Computed values

We ran r2SCAN+rVV10 on one Cs atom on free-standing monolayer 1T-HfSe2 with one Se vacancy in the upper face (remark: this method missed its lab check; may not be converged) and found that its transition-state energy for penetration relative to the free atom is 3.16 eV, its ΔETS for passing through the sheet (ref. bulk Cs) is 3.94 eV and its saddle-point energy for permeation through the sheet, relative to an adatom on the pristine sheet is 6.04 eV.
When gas-phase ligand exchange between ReF6 and Zn(C2H5)2 to form Re(C2H5)F5 and Zn(C2H5)F is calculated with transition-state theory with Eckart tunneling on r2SCAN-D4//ωB97X-D3(BJ) (remark: not checked against measurements; strong spin-orbit coupling is left out), the log₁₀[k∞(100 °C)/(cm³ molec⁻¹ s⁻¹)] is -19.4, the log₁₀[k∞(200 °C)/(cm³ molec⁻¹ s⁻¹)] is -18.6, the log₁₀[k∞(300 °C)/(cm³ molec⁻¹ s⁻¹)] is -18.0 and the log₁₀[k∞(400 °C)/(cm³ molec⁻¹ s⁻¹)] is -17.6.
When NF3 adsorbed on the clean MgO(100) surface (adsorbed without dissociation, 0.71/nm²) is calculated with r2SCAN+rVV10 (remark: at best metastable, as a reacted form is lower in r2SCAN+rVV10), the E_def(surface) is 0.00 eV, the molecular deformation energy on adsorption is 0.00 eV, the E_int between the deformed adsorbate and surface is -0.33 eV, the adsorption energy contribution from nonlocal vdW correlation is -0.15 eV, the adsorption-induced change in zero-point energy is 0.03 eV and the top harmonic vibrational wavenumber of the adsorbate is 1045 1/cm.
When a short-circuited Ru(0001)/ZrO2(111)/Ru(0001) capacitor with a polar Pca2_1 film (monodomain layer 10 cation planes thick, abrupt junctions, hcp Ru strained to be commensurate with it, P taken as the difference from cubic fluorite) is calculated with PBEsol with a finer k-mesh on r2SCAN+rVV10 geometries (remark: the same calculation in r2SCAN+rVV10 missed its lab check; includes any change in the interface's bonding), the n-type Schottky barrier for P away from the electrode relative to P toward it is -0.22 eV.